Calculated properties

monoclinic Li2Se2SbPS2 (Pm, No. 6), on the lattice of Li2Se2AsPS2 by r²SCAN → D(E) averaged from about 0.4 eV below to about 0.4 eV above E_F 0.060 states/eV per atom
ZrTaGaC (P-6m2) by TASK → D(E) averaged from about 0.4 eV below to about 0.4 eV above E_F 0.337 states/eV per atom
La4GeP2Se (P2/m) by r²SCAN → D(E) averaged from about 0.4 eV below to about 0.4 eV above E_F 0.278 states/eV per atom
SnGeSeTe3 (Cmc21) by LDA → D(E) averaged from about 0.4 eV below to about 0.4 eV above E_F 0.355 states/eV per atom
monoclinic indium aluminum phosphide (In5AlP6) (C2/m, No. 12) by GAM (remark: doubtful: this method may have relaxed the cell to another structure than the given one) → D(E) averaged from about 0.4 eV below to about 0.4 eV above E_F 0.296 states/eV per atom
monoclinic tungsten vanadium oxide (WV3O8) (P2/m, No. 10) by r2SCAN+rVV10 → D(E) averaged from about 0.4 eV below to about 0.4 eV above E_F 0.369 states/eV per atom, spin polarization near the Fermi level 88.65 %, largest atomic spin magnetic moment 1.408 Bohr magnetons
hexagonal La6CuAuAl6Si4 (P-62m, No. 189), +3% biaxial strain in the (0001) plane by optPBE-vdW → D(E) averaged from about 0.4 eV below to about 0.4 eV above E_F 0.492 states/eV per atom
orthorhombic Ni7AgIn4 intermetallic (Imm2, No. 44), at 5 GPa by r²SCAN → D(E) averaged from about 0.4 eV below to about 0.4 eV above E_F 0.638 states/eV per atom
Al3S4 (Fd-3m) by r²SCAN → D(E) averaged from about 0.4 eV below to about 0.4 eV above E_F 0.233 states/eV per atom, total energy with respect to the C2/m structure -43.50 meV atom⁻¹
trigonal tantalum niobium tungsten carbide (TaNb6WC4) (P3m1, No. 156), at 2 GPa by r²SCAN → D(E) averaged from about 0.4 eV below to about 0.4 eV above E_F 0.381 states/eV per atom
orthorhombic zirconium bismuth antimonide (Zr3Bi2Sb) (Cmcm, No. 63), -4.5% uniaxial strain along [010] by LDA → D(E) averaged from about 0.4 eV below to about 0.4 eV above E_F 0.678 states/eV per atom
trigonal HfNbCS (P-3m1, No. 164) by r2SCAN-L → D(E) averaged from about 0.4 eV below to about 0.4 eV above E_F 0.331 states/eV per atom
VPt2S6 (R-3), no spin by LDA → D(E) averaged from about 0.4 eV below to about 0.4 eV above E_F 0.764 states/eV per atom
orthorhombic niobium tungsten chromium nitride (Nb4WCr3N4) (Amm2, No. 38), +0.5% uniaxial strain along [100] by PBEsol → D(E) averaged from about 0.4 eV below to about 0.4 eV above E_F 0.378 states/eV per atom, strain-induced change in total energy 0.396 meV atom⁻¹, uniaxial stress σ (positive in tension) 2.274 GPa
ZrTeSe (P1) by BLYP → D(E) averaged from about 0.4 eV below to about 0.4 eV above E_F 0.328 states/eV per atom
triclinic CuClI (P1, No. 1), P1 order with 50% unlike pairs by LDA+U → D(E) averaged from about 0.4 eV below to about 0.4 eV above E_F 0.459 states/eV per atom
hexagonal Mn3GeSn2 (P6/mmm, No. 191), spins alternating (0001) planes by PBEsol → D(E) averaged from about 0.4 eV below to about 0.4 eV above E_F 0.934 states/eV per atom, largest atomic spin magnetic moment 2.124 Bohr magnetons, energy referenced to the solution from a ferromagnetic initial guess 14.64 meV per Mn atom
tetragonal MgZr2Pt9 intermetallic (P4/mmm, No. 123) by WC → D(E) averaged from about 0.4 eV below to about 0.4 eV above E_F 0.545 states/eV per atom
trigonal GaBNSb (P3m1, No. 156), at 4.5 GPa by r²SCAN → D(E) averaged from about 0.4 eV below to about 0.4 eV above E_F 0.134 states/eV per atom
W3VMn8 (P3m1) by WC → D(E) averaged from about 0.4 eV below to about 0.4 eV above E_F 1.349 states/eV per atom
orthorhombic lutetium zinc silicide (Lu2Zn3Si) (Fmmm, No. 69) by r2SCAN+SOC → D(E) averaged from about 0.4 eV below to about 0.4 eV above E_F 0.450 states/eV per atom
LaY3Zn3Ga (R3m), R3m order with 25% unlike pairs by HSE06 → D(E) averaged from about 0.4 eV below to about 0.4 eV above E_F 0.639 states/eV per atom
Nb11Ta (Cmmm), at 9 GPa by WC → D(E) averaged from about 0.4 eV below to about 0.4 eV above E_F 1.359 states/eV per atom